- tetragonal Al2CuNiLa in P4/nmm: HSE06 DOS within ~0.2 eV of EF 0.626 states/eV per atom
- (100) tetragonal PdLaGe2Si surface in I4mm, 6.7 Å thick: rev-vdW-DF2 DOS within ~0.2 eV of EF 0.613 states/eV per atom
- (010) monoclinic Sn6AsTe3S2 surface in C2/m, 6.4 Å thick: HSE06 DOS within ~0.2 eV of EF 0.207 states/eV per atom
- (100) tetragonal InAu4 surface in I4/m, 9.9 Å thick: TM DOS within ~0.2 eV of EF 0.302 states/eV per atom
- Sn2CuAuPd, (11-20)-cut slab, thickness t ≈ 9 Å (ordered-cell indices), Bi substitution at the outermost Sn sites: BEEF-vdW DOS within ~0.2 eV of EF 0.398 states/eV per atom
- trigonal TaVCSe2 in P3m1, two-dimensional crystal, number of layers: 1: r2SCAN+rVV10 DOS within ~0.2 eV of EF 0.214 states/eV per atom
- (101) tetragonal Mo8W surface in I4/mmm, 8.9 Å thick: PBEsol DOS within ~0.2 eV of EF 0.917 states/eV per atom
- (11-20) rhombohedral Co3Fe surface in R-3m, 7.4 Å thick: HISS DOS within ~0.2 eV of EF 0.160 states/eV per atom, spin polarization near EF 54.53 %, maximum spin magnetic moment on a single atom 3.370 μ_B